## monoclinic zirconium(IV) oxide, pair made of an interstitial H atom and substitutional Mg on the Zr site, charge 0, spin 1/2, about C1 symmetry, nucleus: Zr with 7 O at 2.05 to 2.31 Å, 2.12 Å from the atom with the most spin
r2SCAN on HSE06 geometries results
remark: this charge is never the stable one; the isotropic part is numerically unsure by about 3 MHz; the isotropic part lacks core polarization; in a test radical the isotropic part was over 25% off the all-electron value
isotropic ⁹¹Zr hyperfine coupling a: 9.61 MHz